Calculated properties

Formula & Space group & System & Method & Remark & Result \\
\hline
cleavage of the Si–N bond of the silicon nitride cluster model Si(NH2)(OH)2-NHSiH3 by H3PO4 in aqueous solution & - & 3 additional explicit H₂O, etchant at 1 mol L⁻¹, associative reaction path & PBE0-D3(BJ)/SMD//B3LYP-D4 & this method missed its lab check; the change with temperature is unreliable; probably overstates the barrier, as another protonated group would leave first; ωB97M-V's Si-N barriers are far below those from measured etch rates & log10 of the pseudo-first-order Eyring rate constant per bond in s⁻¹ at 80 °C and 1 mol/L etchant 8.3; log10 of the pseudo-first-order Eyring rate constant per bond in s⁻¹ at 160 °C and 1 mol/L etchant 8.2 \\
gas-phase reaction HfCp2H2 → HfCp2H + H & - & - & ωB97M-V//PBE0-D3(BJ) & not checked against measurements & bond dissociation energy at 298 K (as an enthalpy) 312.0 kJ/mol; ΔG_rxn at 298 K and 1 bar 276 kJ/mol; ΔG_rxn at 500 K and 1 bar 252 kJ/mol; ΔG_rxn at 700 K and 1 bar 228 kJ/mol \\
antipolar Pbca ZrO2 (001) slab in vacuum (6 cation layers) & - & hkl for a 10.1 × 5.3 × 5.1 Å cell, ε_biax = +1.5%, bare & LDA on r2SCAN+rVV10 geometries & not checked against measurements & surface formation energy (mean of both faces, relative to the equally strained crystal) 1.8 J/m^2; ΔE vs. unstrained bulk m-phase (P21/c) 593.6 meV per cation; energy of the corresponding bulk at the same strain with respect to unstrained monoclinic (P21/c) bulk 73.8 meV per cation; absolute value of the vacuum-level discontinuity across the film 0.00 eV \\
Cl substituting for Al at the coincidence interface of Al-terminated θ-CuAl2(001) with O-terminated α-quartz SiO2(0001) & - & one solute atom per 1.08 nm², with SiO2 strained 3.5% and -0.4% to fit a 3:5 surface-cell match at 15° rotation & DFT (r2SCAN) & not checked against measurements; an idealized interface, with no sites tried inside the SiO2; the partner has distorted; the fracture surfaces are metastable; the conductor would break within itself first; the bare oxygen-rich face may have a lower form & ΔEFS of a substitutional solute, bulk CuAl2 site to CuAl2 fracture surface (negative if bound) -3.32 eV \\
the aqueous half-reaction [CrO2F3(OH)]²⁻ + 3 H⁺ + 3 e⁻ ⇌ [CrF3(OH)2(H2O)]²⁻ & - & - & r2SCAN-D4/SMD//B3LYP-D4 with 12 explicit outer waters & the method's mean absolute error on like measurements is 0.30 V & standard half-cell reduction potential versus SHE 1.27 V \\
Al3Sc (scandium trialuminide) & Pm-3m, No. 221 & vacancy-assisted sodium migration, substitutional on the Al site, paired with V_Al & DFT (r2SCAN) & - & QB(Na, TS) from Bader charge analysis 0.70 e; m_Na at the TS 0.0 μ_B; relaxation volume at the saddle point 12.3 Å3; d_min(Na-Al) at the TS 2.90 Å; d_min(Na-Sc) at the TS 2.94 Å \\
the reaction Rh(CH2CHCH2)3(g) + 15/2 HCHO(g) → Rh(s) + 9/2 C2H4(g) + 15/2 CO(g) + 6 H2(g) & - & - & CCSD(T) with measured sublimation enthalpies & - & ΔH_298K for the reaction -0.27 eV \\
(2×2)-O/Ru(0001) (0.25 ML, hcp hollow) & - & C atom (in C10H9Ru; bonded to 2 C and Ru, and to 3 Ru of the surface) of the adsorbed product of the step RuCp2 → C10H9Ru* + H* (RuCp2 dissociates at a C-H bond of a ring), surface coverage 0.99 nm⁻² & r2SCAN ΔSCF on r2SCAN+rVV10 geometries & not checked against measurements; the product may have lower forms & ΔBE(C 1s) vs. C bonded to H, 2 C and Ru in RuCp2(g) after adding Φ of the adsorbate-free surface -0.57 eV; initial-state part of the C 1s shift (relative to C bonded to H, 2 C and Ru in gaseous RuCp2, after adding the adsorbate-free surface's work function) 2.17 eV; final-state (screening) part of the C 1s shift (relative to C bonded to H, 2 C and Ru in gaseous RuCp2, after adding the adsorbate-free surface's work function) -2.74 eV \\
SiClF2* → SiF2* + Cl* on the Si-terminated tetragonal MoSi2(112) surface & - & - & r2SCAN+rVV10//rev-vdW-DF2 & the same calculation in rev-vdW-DF2 missed its lab check; the saddle has no imaginary mode on a rigid slab & Ea from the adsorbed reactant 0.26 eV \\
isolated neutral Sn–Sn atom pair & - & screened-to-unscreened ratio of the internuclear potential, for the lowest state found & scalar-relativistic r2SCAN & not checked against measurements & Coulomb screening factor for atoms 0.35 Å apart 0.0903; Coulomb screening factor for atoms 0.4 Å apart 0.0718; Coulomb screening factor for atoms 0.45 Å apart 0.0587; Coulomb screening factor for atoms 0.5 Å apart 0.0486; Coulomb screening factor for atoms 0.6 Å apart 0.0331; Coulomb screening factor for atoms 0.7 Å apart 0.0224 \\
WC (tungsten carbide) & P-6m2, No. 187 & cleavage along the (11-20) plane, WC-type phase, cut through a 1.46 Å interlayer gap, W and C atoms in the outermost plane of each half & DFT (r2SCAN) & r2SCAN probably overstates the clean faces' magnetism & rigid decohesion energy at an opening of 1.05 Å 5.900 J/m^2; rigid decohesion energy at an opening of 1.4 Å 7.298 J/m^2; rigid decohesion energy at an opening of 1.9 Å 8.282 J/m^2; rigid decohesion energy at an opening of 2.6 Å 8.830 J/m^2; rigid decohesion energy at an opening of 3.6 Å 9.097 J/m^2; unrelaxed W_sep at large separation 9.196 J/m^2 \\
C54 TiGe2 & Fddd & (001) top surface, current in that plane and perpendicular to [110], single crystal with fully diffuse surfaces, with a the shortest axis and c the longest & r2SCAN + a Boltzmann size-effect model & not checked against measurements; its bulk resistivity comes from a calculation that missed its lab check & line resistivity at 295 K (5 nm CD, aspect ratio 1) 36.8 μΩ cm; line resistivity at 295 K (10 nm CD, aspect ratio 1) 25.4 μΩ cm; line resistivity at 295 K (20 nm CD, aspect ratio 1) 19.3 μΩ cm \\